Simulation summary

With r2SCAN with spin–orbit coupling, we obtain for electrons in AgTiO(AsO4) in C2/c a highest power factor over relaxation time (300 K) of 9.7 ×10¹⁰ W/(m K² s), a highest power factor over relaxation time (600 K) of 21 ×10¹⁰ W/(m K² s) and a highest power factor over relaxation time (900 K) of 31 ×10¹⁰ W/(m K² s). Calculations on electron carriers in S3 Se1 Zn4 in P4̄3m with PBEsol on HSE06 bands yield a drift mobility at 300 K of 450 cm²/(V s), a weighted mobility at 300 K of 38 cm²/(V s), a diffusion coefficient at 300 K of 12 cm²/s, a momentum relaxation time at 300 K of 52 fs, an acoustic branches share of resistance to nearest 5 percent of 0.00 and a conductivity mass at 300 K of 0.20 m_e.